Calculated properties

* (100) tetragonal Ru$_{2}$YbSi$_{2}$ surface (I4/mmm), 8.3 Å thick: r2SCAN+rVV10 DOS near E$_{F}$ (about ±0.2 eV) 0.452 states/eV per atom
* (11$\bar{2}$0) rhombohedral Al$_{4}$Cu$_{3}$ surface (R$\bar{3}$m), 5.6 Å thick: optB88-vdW DOS near E$_{F}$ (about ±0.2 eV) 0.376 states/eV per atom
* (110) cubic SnAuYCa surface (F$\bar{4}$3m), 12.9 Å thick: HSE06 DOS near E$_{F}$ (about ±0.2 eV) 0.264 states/eV per atom
* (110) cubic MoW$_{2}$Nb surface (Fm$\bar{3}$m), 6.7 Å thick: PBEsol DOS near E$_{F}$ (about ±0.2 eV) 1.083 states/eV per atom
* trigonal PdCo$_{5}$ (P$\bar{3}$m1): PBEsol DOS near E$_{F}$ (about ±0.2 eV) 1.092 states/eV per atom, spin polarization near E$_{F}$ -70.56 %, G$_{VRH}$ 107.0 GPa, E$_{Hill}$ 278.0 GPa, second-order elastic constant C$_{11}$ 404.6 GPa, second-order elastic constant C$_{12}$ 157.4 GPa
* CuAgYLa, (110)-oriented film, around 8 angstroms thick, outermost silver swapped out for cadmium: LDA (remark: doubtful) DOS near E$_{F}$ (about ±0.2 eV) 1.058 states/eV per atom
* (101) tetragonal ZnRh$_{5}$ surface (P4/mmm), 13.1 Å thick: EV93 DOS near E$_{F}$ (about ±0.2 eV) 1.446 states/eV per atom
* (010) orthorhombic Ag$_{5}$PdBa$_{6}$ surface (Cmmm), 16.7 Å thick: HISS DOS near E$_{F}$ (about ±0.2 eV) 0.805 states/eV per atom